With DFT-PBE, we obtain for the point defect Ti_Hf in HfZrCN (R3m, #160) (substituted fraction x = 1/7) a lattice constant a of 3.258 Å, a lattice constant c of 16.00 Å, a mean distance from the doped site to its 6 nearest neighbours of 2.265 Å and a change in volume per atom of -1.146 %.
With DFT-PBE, we obtain for the (100) surface of PtNiSi2 (Pmn21) (3.5 Å film) a mean distance to the nearest neighbour of 2.246 Å, a distance between the film's outermost nuclei of 1.789 Å and a shortest distance between two atoms of 2.199 Å.